First-principles data

Compound, Symmetry, Method, Remark, Net magnetic moment [μB/atom]
hexagonal potassium zirconium sulfide (KZrS₂), P6₃/mmc, DFT (PBE), -, 0.16
tetragonal calcium lanthanum ruthenium silicide (CaLaRu₄Si₄), P4/mmm, DFT (r2SCAN), -, 0.00
LaSbF6, Amm2, r2SCAN+rVV10, -, 0.00
tetragonal Cs₃LiGa₈ intermetallic, I4̄m2, DFT (r2SCAN), -, 0.00
layered perovskite LaNaO₄Ti, -, hybrid DFT (HSE06), -, 0.00
hexagonal potassium thorium fluoride (K₂ThF₆), P6̄2m, DFT (r2SCAN), -, 0.00
In2NbS2, R3m, optB88-vdW, -, 0.00
hexagonal indium titanium nitride (InTi₄N₃), P6₃/mmc, DFT (PBEsol), -, 0.00
rhombohedral silver zirconium bromide (Ag₂ZrBr₆), R3̄, r2SCAN+D4, -, 0.00
orthorhombic B₂Ru, -, r2SCAN+rVV10, -, 0.00
Cs2LiAsO4, Cmc21, hybrid DFT (HSE06), -, 0.00
tetragonal cesium silver chloride (Cs₂AgCl₄), I4/mmm, r2SCAN+rVV10, -, 0.00
tetragonal silver zinc fluoride (Ag₂ZnF₄), I4/mmm, DFT (r2SCAN), -, 0.00
monoclinic Br₂OTh, P2₁/m, DFT (r2SCAN), -, 0.00
α-GeSe, Pnma, vdW-DF-cx, -, 0.00
hexagonal HLaSe, P6̄m2, DFT (r2SCAN), -, 0.00
Cd3AsI3, Pm, r2SCAN+rVV10, -, 0.00
ErMg, Pm-3m, DFT (r2SCAN), 4f moments left out, 0.00
trigonal zinc beryllium nitride (ZnBe₂N₂), P3̄m1, DFT (r2SCAN), -, 0.00
tetragonal MgSn₂ intermetallic, I4₁/amd, DFT (r2SCAN), -, 0.00
YAuGa, Pnma, DFT (PBE), -, 0.00
orthorhombic Ge₃LuO₉Rb₃, P2₁2₁2₁, DFT (r2SCAN), -, 0.00
orthorhombic B₂BiO₆Rb, Ama2, DFT (r2SCAN), -, 0.00
monoclinic P₂S₆Sn, C2, r2SCAN+rVV10, -, 0.00